{"formula": "thermal ALD of Ir on Ir(211) from Ir(MeCp)(cod), then H2", "case": "doses: 10 Pa for 2 s then 100 Pa for 10 s, with 5 s purges, cod: 1,5-cyclooctadiene", "xc": "a mean-field microkinetic model on optB88-vdW//rev-vdW-DF2 (worse than guessing on published processes)", "remark": "this model missed its lab check; every site acts as a step edge in the model; the precursor already loosens a ligand as it lands; the model has no sink for the precursor's carbon, so any that stays limits growth; no growth of Ir, with solid C favoured; that may be false, as this functional puts deposition too far uphill", "net Ir growth per cycle (200 °C) [atoms/nm²]": 0.00, "net Ir growth per cycle (300 °C) [atoms/nm²]": 0.00}